| Crystal | Symmetry | Case | Theory | Remark | Result |
|---|---|---|---|---|---|
| a-In-Ga-O (cation ratio In:Ga = 3:1) | - | In atom (bonded to 5 O; to 6 O without the defect; 2.40 Å from the defect) at an O vacancy (charge 0; the missing O was bonded to 3 In and 1 Ga; nearest metals Ga at 1.6 Å, In at 1.9 Å, In at 2.4 Å, In at 2.5 Å and In at 3.7 Å) | r²SCAN | not checked against measurements; a learned potential made the glass; with the core hole its sign may differ | initial-state In 1s core-level binding energy shift relative to the In average in the defect-free film 0.56 eV; In 1s binding energy shift in the initial-state approximation, relative to the same atom without the defect 0.28 eV |
| gas-phase dissociative electron attachment e⁻ + HfCpMe2 → HfMe2⁻ + Cp | - | - | B2GP-PLYP-D3(BJ)//ωB97X-D3(BJ) | not checked against measurements | thermochemical threshold at 0 K 4.22 eV |
| amorphous InGaZnO4 (cooled at 270 K/ps) | - | O atom (bonded to 1 In, 1 Ga and 1 Zn; 2.58 Å from the defect) at interstitial H (charge -1; as H on metal; nearest metals Zn at 1.6 Å, In at 1.8 Å, Zn at 3.0 Å, Ga at 3.2 Å and In at 3.3 Å) | LAK on r2SCAN geometries | such values missed their lab check; a learned potential made the glass; usually not the lowest form at this charge; includes a lasting rearrangement of the glass | ¹⁷O quadrupole coupling C_Q (eQV_zz/h) 5.14 MHz |
| BPSG (Si28B6P4O75 model, Si:B:P = 14:3:2) | - | reaction B-O + H2O → B-OH + H-O of one molecule with one B-O bond, at the saddle point for cleavage of one representative 1.35 Å bond between the attacked B, bound to 3 O, and the leaving O, bridging 1 B and 1 Si at 142° | r2SCAN+rVV10 | the glass is a bond-switching model | ν_imag (rest of the glass frozen) 1049 cm-1; B(attacked)–O(leaving) distance 1.65 angstrom; d(B–O) between the attacked atom and the O from the molecule 1.51 angstrom; separation of the migrating hydrogen from the molecule-derived oxygen 1.25 angstrom; O···H distance (leaving atom to transferred atom) 1.20 angstrom |
| the gas-phase dissociative electron attachment e⁻ + RhHF2 → RhHF + F⁻ | - | - | ωB97M-V//ωB97X-D3(BJ) | not checked against measurements | thermochemical threshold at 0 K 0.50 eV |
| oxygen vacancy in amorphous In–Ga–Zn–O (In:Ga:Zn = 1:1:2) | - | 162-atom model no. 6 | DD-PBE0 + transition-state theory with r2SCAN prefactors | a learned potential made the glass; not checked against measurements | log10 D (cm²/s) at 100 °C, q = +2 -15.8; log10 D (cm²/s) at 200 °C, q = +2 -12.8; log10 D (cm²/s) at 300 °C, q = +2 -10.8; log10 D (cm²/s) at 400 °C, q = +2 -9.4 |
| structural model 3 of SiO2 on (001)-oriented Si | - | Si atom (bonded to 1 O at 1.64 Å and 3 Si at 2.33 to 2.35 Å; 2.9 Å from the defect's centre; 2.4 Å into the Si from the interface) at a regular Si-Si bond with added F (charge -1; 0.4 Å into the Si from the interface) in a stack | PBEsol ΔSCF on HSE06 geometries | atoms' shifts narrowly missed their lab check; one small model of the interface; the passivant doesn't stay bonded at the defect; the named bond stays whole, and another breaks; the frozen core made Si's shifts 12% too large in test molecules | Si 2p chemical shift relative to the same atom in the absence of the defect -0.26 eV; Si 2p chemical shift due to initial-state effects, relative to the same atom in the defect-free system -0.25 eV; final-state component of the Si 2p CLS vs. the same atom in the defect-free cell -0.01 eV |
| O on Te's site beside a vacancy of Te across the layer in free-standing monolayer 2H-MoTe2 | - | - | rev-vdW-DF2 | a lower bound, as the guest's own compounds aren't counted; not checked against measurements | formation energy of the neutral defect under Mo-rich conditions, with μ_O referenced to O2 gas -0.59 eV; formation energy of the neutral defect under Te-rich conditions, with μ_O referenced to O2 gas -0.06 eV |
| pristine (010) facet of Pnma NiSi (smallest lattice constant b) | - | surface Ni atom (bonded to 4 Si, and to Cl of the adsorbate; 0.2 Å above the adsorbate-free surface's top heavy atom) beside intact adsorbed AlCl3, surface coverage 0.89 nm⁻² | PBEsol ΔSCF on r2SCAN+rVV10 geometries | its lab check passed, but had no case like this; the thin slab distorts; the surface is metastable, as it has a lower form | nickel 2p3/2 core-electron binding energy shift (ΔCEBE) from the same level in the substrate -0.81 eV |
| Mo(110) (clean surface) | - | surface Mo atom (bonded to H and 10 Mo, and to B of the adsorbate; 0.1 Å above the adsorbate-free surface's top heavy atom; one of 3 alike) beside the adsorbed product of the step BH3 → BH2* + H*, surface coverage 0.89 nm⁻² | r2SCAN+rVV10 | the product may have lower forms | d_Mo-H 2.09 angstrom; shortest Mo-Mo bond distance 2.71 angstrom; largest bond length d(Mo–Mo) 3.20 angstrom; Mo–B(ads) bond length 2.14 angstrom |
| CH3CHCH2 adsorbed on Al-terminated RuAl(100) | - | - | optB88-vdW//rev-vdW-DF2 | the same calculation in rev-vdW-DF2 missed its lab check | adsorption energy, with more negative values meaning stronger binding -0.96 eV; formation energy ΔEf with respect to gaseous CH4 and H2 1.85 eV |
| gaseous FeI(CO)2⁻ | - | triplet, anion of: dicarbonyliodoiron | ωB97X-D3(BJ) | - | Hirshfeld charge of the iron atom -0.04 e; Hirshfeld charge of the iodine atom -0.45 e; Hirshfeld group charge per coordinated carbonyl -0.26 e; integrated spin density on the Fe atom (Hirshfeld partitioning) 2.36; integrated spin density on the I atom (Hirshfeld partitioning) 0.09; spin population of each coordinated CO from Hirshfeld analysis -0.22 |
| amorphous In-Ga-Zn-O (In:Ga:Zn = 2:1:2) | - | Ga atom (bonded to 5 O; 3.25 Å from the defect) at an O vacancy holding one H (charge +1; as H on metal; the missing O was bonded to 1 In and 2 Ga; nearest metals Ga at 2.1 Å, Ga at 2.4 Å, In at 2.7 Å, Zn at 3.2 Å and Zn at 3.2 Å) | LAK on r2SCAN geometries | such values missed their lab check; a learned potential made the glass | gallium-71 quadrupolar coupling C_Q -28.4 MHz |
| amorphous Al2O3 with 7.2 OH per nm² | - | reaction SiH2Cl2 → SiH2Cl* + Cl*, 1.11 nm² cell, gas at 10 Pa | transition-state theory on ωB97M-V//r2SCAN+rVV10 | r2SCAN+rVV10 missed its lab check on sticking probabilities; includes a surface proton's move; one patch of a glass that a learned potential made; other bonds change too; the slab has a lower form; with estimated vibrations | base-10 logarithm of the unimolecular rate constant from the adsorbed state in s⁻¹ at 250 °C 8.2 |
| AlN | - | migration of the Au interstitial, path: the lowest for long-range travel within one plane, charge -1 | r²SCAN | a rival form or path lies close; not checked against measurements | Em(ΔV/V0 = -1.5%, hydrostatic strain) 0.568 eV; Em(ΔV/V0 = +1.5%, hydrostatic strain) 0.461 eV; migration energy at -2% biaxial strain in the (001) plane 0.581 eV; migration energy at +2% biaxial strain in the (001) plane 0.445 eV; Em under [100] uniaxial stress at -1% strain (most favourable orientation) 0.506 eV; Em under [100] uniaxial stress at +1% strain (most favourable orientation) 0.500 eV |
| fluorinated monoclinic HfO2(-111), with 18.3 F per nm² | - | band of the Hf-F stretch of F bonded to two Hf (mixed with the antisymmetric Hf-F stretch of F bonded to three Hf; skeletal bend at Hf bonded to five F and three O; 6 modes per cell), 1.3 nm² cell | GGA-PBEsol | such values missed their lab check in r2SCAN+rVV10; less sure, as it couples to atoms that were held | intensity-weighted band center in the harmonic approximation 536 cm-1 |
| monoclinic ZrO2 | P21/c, #14 | V(Zr), charge -1, spin 1/2, about C1 symmetry, nucleus: O with 1 O at 1.31 Å and 2 Zr at 2.20 to 2.39 Å, 1.31 Å from the atom with the most spin | r2SCAN on HSE06 geometries | the state is in doubt; in a test radical the isotropic part was over 25% off the all-electron value | ¹⁷O isotropic hyperfine coupling constant -48.0 MHz; uniaxial hyperfine constant b of the oxygen-17 nucleus (A∥ = a + 2b) -57.5 MHz |
| interfacial Si dangling bond with two Si and one Ge neighbours at SiO2 on Si0.5Ge0.5(001) coherently strained to Si | - | 0.8 Å into the Si0.5Ge0.5 from interface 2, total charge 0, reaction: Si• + H2 → Si-H + H | LC-ωPBE + transition-state theory with a kT/h prefactor | one path at one site in one model; the released atom ends up bonded, not free; the same calculation in HSE06 missed its lab check | log10 of the forward rate constant (s⁻¹) from the ZPE-corrected barrier at 125 °C 0.1; log10 of the forward rate constant (s⁻¹) from the ZPE-corrected barrier at 400 °C 5.5 |
| atomic fluorine adsorbed on the clean (111) facet of Ag | - | coverage of 0.87 nm⁻² | vdW-DF2 | - | shortest F-Ag bond length between adsorbate and surface 2.36 angstrom |
| HfO2:(La,F) in the polar Pca2₁ phase, 3.12% cation-site La and 1.56% anion-site F | - | fully relaxed, one Hf31LaO63F SQS, lowest unconstrained polarization switching pathway found for 32 f.u. | LDA | not checked against measurements | energy barrier to polarisation reversal, ΔEb 60.1 meV per formula unit |
| an O vacancy near the interface of SiO2 on the polar faces of Al0.25Ga0.75N | - | 1.0 Å into the amorphous SiO2 from interface 1, the metal face, (0001), of Al0.25Ga0.75N against SiO2, total charge 0, reaction: the O vacancy + H2 → 2 H on its cations | r2SCAN + harmonic transition-state theory | one path at one site in one model; only H's modes are counted; no tunnelling; not checked against measurements | factor by which the reverse reaction is faster with hydrogen than with deuterium at 125 °C 2.1; factor by which the reverse reaction is faster with hydrogen than with deuterium at 400 °C 1.7 |
| H_i near the a-HfO2/a-InGaZnO4 interface | - | 0.5 Å deep in amorphous HfO2 measured from interface 1, site bonded to 1 O for charge +1 and to 1 In + 1 Zn for charge -1, Fermi level at the VBM of amorphous InGaZnO4, H2 molecules as reservoir | HSE | one site in one model; not checked against measurements | ΔEf, charge state +1 -3.36 eV; ΔEf, charge state -1 4.37 eV |
| reactant complex of the gas-phase protolysis Cu(iPr-amd) + HI → CuI + HiPr-amd | - | singlet; HiPr-amd: N,N'-diisopropylacetamidine, iPr-amd: N,N'-diisopropylacetamidinate | ωB97X-D3(BJ) | - | H–N distance (bond formed in the reaction) 2.88 angstrom; Mayer bond order for the hydrogen–nitrogen bond established in the course of the reaction 0.00 |
| diffusion of the Mo vacancy in bulk tetragonal MoSi2 | - | - | RPBE | the same calculation in r2SCAN missed its lab check | activation barrier for migration 5.33 eV |